| Formula | Symmetry | System | Method | Remark | Result |
|---|---|---|---|---|---|
| trigonal In₂Pd₂Sc | No. 164 | - | hybrid DFT (HSE06) | doubtful: it includes the strain energy of another functional's geometry | heat of formation -0.85 eV/atom |
| Y4Ge2N | I4/mmm | (001) surface, 22.6 Å film | DFT (PBEsol) | - | DOS within ~0.2 eV of EF 0.718 states/eV per atom |
| orthorhombic BiGa₂SbO₈ | No. 65 | (100)-oriented surface, thickness t = 9.7 Å | DFT (r2SCAN) | - | avg. NN distance rNN 1.949 Å; film thickness t from the outermost nuclear positions 9.009 Å; shortest interatomic contact 1.881 Å |
| MoTa | - | thin (001)-oriented layer, thickness ≈ 11 Å, indexed as {110} in the underlying cubic cell, W substituted for the outermost Ta | HLE17 | - | DOS within ~0.2 eV of EF 0.727 states/eV per atom |
| monoclinic CoAuS₂ | No. 13 | (010)-oriented surface, thickness t = 16.6 Å | DFT (r2SCAN) | - | specific surface energy 0.71 J/m² |
| tetragonal Ru₃NbSi₂ | No. 123 | Mo substitutional on Nb, 1 out of 4 | DFT (r2SCAN) | - | DOS within ~0.4 eV of EF 0.505 states/eV per atom |
| Sc3PtGa2Al3 | P-62m | - | DFT (PBEsol) | - | heat of formation -0.87 eV/atom |
| tetragonal FeMnSi₂ | No. 123 | neutral Fe vacancy, 32-atom host supercell | DFT (PBEsol) | - | DOS within ~0.4 eV of EF 0.775 states/eV per atom; spin polarization around the Fermi energy -14.56 %; net spin magnetization integrated over the cell 3.05 Bohr magnetons; maximum local spin moment 0.390 Bohr magnetons |
| tetragonal FeMnLaSi₂ | No. 119 | (100)-oriented surface, thickness t = 5.9 Å | HSEsol | - | calculated band gap 0.00 eV |
| tetragonal MgRb₂Cl₂I₂ | No. 139 | (100)-oriented surface, thickness t = 12.7 Å | hybrid DFT (HSE06) | - | calculated Eg (direct) 4.149 eV |
| tetragonal Ga₅As₂Sb₃ | No. 119 | (100)-oriented surface, thickness t = 8.4 Å | GAM | doubtful: it includes the strain energy of another functional's geometry | specific surface energy 0.37 J/m² |
| ZrAgAl | P-6m2 | - | SevenNet-0 (machine-learned potential) | doubtful: it relaxed to a cell whose proportions differ from the given one's by over 8%; without LO-TO splitting | top zone-centre optical mode 254 cm⁻¹ |
| HfTa2Al2 | - | (100) film, about 11 Å thick (on the ordered crystal's own axes), with Mg for the outermost Al | hybrid DFT (HSE06) | - | calculated band gap 0.00 eV |
| ScGeO | - | thin (100)-oriented layer, thickness ≈ 7 Å, indices referred to the ordered cell, Lu substituted for the outermost Sc | hybrid DFT (HSE06) | - | DOS within ~0.2 eV of EF 0.306 states/eV per atom |
| YbAl2 | Fd-3m | neutral O interstitial, 24-atom cell | BEEF-vdW | - | DOS within ~0.4 eV of EF 0.452 states/eV per atom |
| orthorhombic MoNbZr | No. 74 | - | hybrid DFT (HSE06) | - | B0 176 GPa |